{"compound": "BaSr2TiSn2O9", "space_group": "P3m1", "method": "HSE06", "remark": "doubtful: the cell and its end members may not have kept one structure", "mixing enthalpy with respect to P-3m1 Ba3TiSn2O9 and P-3m1 Sr3TiSn2O9 [meV per atom]": 2.353}
{"compound": "Ba2SrTiSn2O9", "space_group": "P-3m1", "method": "AM05", "remark": "doubtful: the cell and its end members may not have kept one structure", "mixing enthalpy with respect to P-3m1 Ba3TiSn2O9 and P-3m1 Sr3TiSn2O9 [meV per atom]": 2.180}